DFT results

DFT (r2SCAN) gives intermetallic Cu9Au5 (space group #12) a mean atomic volume of 13.7 Å^3/atom.
r2SCAN+U gives LaFeTeO6 (space group #149) a density of 5.67 g/cm^3 and an energy relative to competing phases of -24 meV per atom.
DFT (r2SCAN) predicts that lanthanum manganese antimonide (La2MnSb4) (space group #115) has a mean atomic volume of 29.6 Å^3/atom.
r2SCAN+rVV10, without spin-orbit coupling, at 300 K gives InAsS4 (space group #82) an electron DOS mass of 0.86 mₑ and a DOS effective mass m_d* for holes of 1.83 mₑ.
DFT-PBEsol gives hafnium nickel germanide (Hf3NiGe3) (space group #12) a mean atomic volume of 16.6 Å^3/atom.
DFT (r2SCAN) gives intermetallic Sc5MgGa3 (space group #193) (remark: the magnetic order is undecided) a total magnetic moment per atom of 0.16 μB/atom.
r2SCAN+rVV10 predicts that barium rhodium arsenide (BaRhAs) (space group #194) has a mean atomic volume of 25.0 Å^3/atom.
DFT (r2SCAN) predicts that the zircon-type YVO4(100) surface has an anion-site hydrogen adsorption energy ΔE_ads of 0.24 eV.
DFT (r2SCAN) predicts that nickel tin selenide (NiSnSe) (space group #198) has a shear elastic modulus of 55 GPa and a Young's modulus E of 138 GPa.
RPBE predicts that the (100) facet of zirconium titanium telluride (Zr2TiTe4) (space group #12) (slab: large) has a RPBE adsorption energy of Cl of -2.25 eV.
hybrid DFT (HSE06) gives ordered Mg0.5Zn0.5O (space group #33) an n-type Fermi surface complexity factor N_v*K* from HSE06 of 1, a HSE06 electron effective mass along the lightest direction of 0.33 mₑ, a largest principal electron effective mass (HSE06) of 0.33 mₑ, an assured HSE06 conduction-band complexity factor of 1, an assured electron density-of-states effective mass (HSE06) of 0.33 mₑ and a min[E_CB2(k) − E_CB1(k)] for k near the CBM (HSE06, up to 5 eV) of 4.04 eV.
DFT (r2SCAN) gives the neutral C vacancy (VC) in zirconium tantalum carbide (ZrTa3C4) (space group #65) a total magnetic moment change ΔM upon vacancy formation of 0.00 μB.